According to transition-state theory on ωB97M-V//r2SCAN+rVV10 with a CCSD(T) cluster correction, the reaction SiHCl3(g) + H* → SiHCl2* + HCl(g) (exchange with a surface group; the two bonds swap partners) at a surface Si atom at a step's edge on H-terminated Si(001)-(2×1) with nonrebonded SB steps (4.73 nm² simulation cell) (remark: not checked against measurements) has a log10 of the surface reaction rate constant in s⁻¹, starting from the adsorbed state, at 800 °C of 0.4 and a log10 of the surface reaction rate constant in s⁻¹, starting from the adsorbed state, at 1000 °C of 2.4. According to transition-state theory on r2SCAN+rVV10, the reaction AsH2C(CH3)3(g) → AsHC(CH3)3* + H* (dissociative adsorption) at neighbouring atoms of two dimers in one row (bare Ge and bare Ge) on unpassivated, adsorbate-free Si(001) surface, 2×1 (2.36 nm² simulation cell) (remark: this method missed its lab check on barriers; the path was followed in a higher electronic state) has a log10 of the surface reaction rate constant in s⁻¹, starting from the adsorbed state, at 400 °C of 8.8, a log10 of the surface reaction rate constant in s⁻¹, starting from the adsorbed state, at 600 °C of 9.8, a log10 of the surface reaction rate constant in s⁻¹, starting from the adsorbed state, at 800 °C of 10.3 and a log10 of the surface reaction rate constant in s⁻¹, starting from the adsorbed state, at 1000 °C of 10.8.